Simulation summary

Crystal, Space group, System, Method, Remark, Result
pair of neutral Li and Ti atoms in vacuum, -, "lowest-lying state found, measured from the free-atom dissociation limit", scalar-relativistic r2SCAN, not checked against measurements; r2SCAN's free Ti atom has a configuration that isn't the lowest in CCSD(T), interaction energy (1.1 Å apart) 12.36 eV; interaction energy (1.2 Å apart) 8.081 eV; interaction energy (1.3 Å apart) 5.449 eV; interaction energy (1.4 Å apart) 3.801 eV; interaction energy (1.5 Å apart) 2.717 eV; interaction energy (1.6 Å apart) 1.936 eV
MoSi2, I4/mmm, Ni on Mo's site, RPBE on r2SCAN geometries, not checked against measurements; may not be converged with the cell's size, solution energy (against bulk Ni and bulk Mo) 2.03 eV
NbAs, "I41md, tetragonal", "free-standing (001) slab, 0.59 nm thick,, asymmetric slab of 4 atomic layers, ordered Cl adlayer (8.3 atoms/nm²) on the Nb-terminated top surface, 300 K, transport along the higher-conductivity in-plane <100> direction", PBEsol on rescaled r2SCAN geometries, not checked against measurements, ballistic conductance per width (Fermi level shifted by -0.2 eV) 6.10 G₀/nm; ballistic conductance per width (Fermi level shifted by -0.1 eV) 6.14 G₀/nm; ballistic conductance per width (Fermi level shifted by +0.1 eV) 5.36 G₀/nm; ballistic conductance per width (Fermi level shifted by +0.2 eV) 3.89 G₀/nm
the gas-phase dissociative electron attachment e⁻ + iPrOH → (CH3)2COH⁻ + H, -, parent molecule: isopropanol, PBE0-D3(BJ)//ωB97X-D3(BJ), not checked against measurements, thermochemical threshold energy at 0 K 3.97 eV
"t-HfO2 (101) slab in vacuum (P42/nmc, 8 cation layers)", -, "pristine surface, indexed using lattice parameters 3.6, 3.6 and 5.2 Å", r2SCAN on r2SCAN+rVV10 geometries, not checked against measurements, surface energy (mean of both faces) 1.32 J/m²; energy relative to the bulk monoclinic (P21/c) phase 377.2 meV per cation; energy of the crystal that it was cut from relative to the bulk monoclinic (P21/c) phase 147.5 meV per cation; magnitude of the difference between its faces' vacuum levels 0.00 eV
Si–N bond scission by NH4⁺/HF2⁻ in water for the Si(NH2)2F-NHSiH3 cluster model of silicon nitride, -, "reactants plus 3 explicit H2O, preformed etchant complex conc. 1 M, associative mechanism", LC-ωPBE-D3(BJ)/SMD//B3LYP-D4, this method missed its lab check, Gibbs energy of the product complex relative to the separated reactants (25 °C) -98.5 kJ/mol
decomposition of surface-bound CH3N to surface-bound CH2N and hydrogen adatom on Ru(10-15), -, -, harmonic transition-state theory on optB88-vdW//rev-vdW-DF2, the same calculation in rev-vdW-DF2 missed its lab check on barriers, "log10 of the forward rate constant in s⁻¹ (200 °C) 6.8; log10 of the forward rate constant in s⁻¹ (300 °C) 7.8; log10 of the forward rate constant in s⁻¹ (400 °C) 8.5; log10 of the backward rate constant in s⁻¹ (300 °C, per site at unit coverages) 5.4"
dissociation of adsorbed Rh(cyclo[C(CHCH3)CHCHCHCH]) into Rh* and cyclo[C(CHCH3)CHCHCHCH]* on Rh(111), -, -, rev-vdW-DF2, this method puts whole depositions too far uphill, reaction energy (each species adsorbed separately) -0.01 eV
a shorted capacitor of polar (Pca21) HfO2 (001) between Mo(110) electrodes, -, "6 cation planes thick, bcc Mo strained to fit the film, abrupt single-domain model, polarization counted from cubic fluorite", TASK on r2SCAN+rVV10 geometries, the same calculation in r2SCAN+rVV10 missed its lab check; the film is so thin that its interfaces distort its middle; includes any change in the interface's bonding, change in the electron barrier on polarization switching (pointing away from the electrode minus toward it) -0.22 eV
perovskite CaTiO3, -, "(001) film at +1% biaxial strain, space group P1, pseudocubic axes a ≤ b", r2SCAN+rVV10, not checked against measurements, lattice constant a 3.847 Å; lattice constant b 3.847 Å; lattice constant c 3.787 Å; volume per formula unit 56.04 Å³; mean bond angle at the anions that join octahedra 154.4 degrees; largest deviation of a cell angle from 90° 1.0 degrees
gas-phase reaction MoCl5(NMe2) → MoCl5 + NMe2, -, -, CCSD(T)//PBE0-D3(BJ), not checked against measurements, bond dissociation enthalpy at 298 K 163.3 kJ/mol
ZrAl, "Cmcm, orthorhombic", "aluminum atoms randomly occupying zirconium lattice sites, 6.2 defects per 100 lattice sites, i.e. 12% of the Zr sublattice", r2SCAN on PBEsol geometries, -, density of states at the Fermi level 0.57 states/(eV atom)